{"formula": "SiCl₃_ads → SiCl₂_ads + Cl_ads on silicon-terminated Mo₃Si(110)", "xc": "rev-vdW-DF2", "remark": "not checked against measurements", "reaction energy (each species adsorbed separately) [eV]": 0.09}
{"formula": "the reactant complex of the gas-phase abstraction RhH(CO)4 + CH3 → Rh(CO)4 + CH4", "case": "doublet", "xc": "PW6B95-D3(BJ)//ωB97X-D3(BJ)", "remark": "not checked against measurements", "enthalpy at 298 K relative to the separated reactants [kJ/mol]": -0.3}
{"formula": "substitutional C on the Ti site 1.3 Å below the Si-terminated C49-TiSi₂(021) surface", "case": "axes a < c < b, C relaxes off the site", "xc": "RPBE on rescaled rev-vdW-DF2 geometries", "remark": "the same calculation in rev-vdW-DF2 missed its lab check on pure metals; the real surface would probably be partly covered by its own adatoms", "substitution energy (C taken from gaseous CH4 minus 2 H2, Ti returned to solid Ti) [eV]": 4.97, "segregation energy (from the like site 4.5 Å deep, negative if this site is favored) [eV]": -0.83}
{"formula": "amorphous In-Ga-Zn oxide (In:Ga:Zn = 1:3:6)", "case": "O atom (bonded to 4 Zn; 3.52 Å from the defect) at interstitial H (charge -1; as a hydroxyl; nearest metals Zn at 2.4 Å, Zn at 2.5 Å, Ga at 2.8 Å, Ga at 2.9 Å and Zn at 2.9 Å)", "xc": "HSE06 on r2SCAN geometries", "remark": "such values missed their lab check; a learned potential made the glass; it may ionize in a larger cell; metals trap two of the electrons, and in HSE06 such forms are almost never as stable as charge +1", "quadrupole coupling C_Q of ¹⁷O [MHz]": 2.10}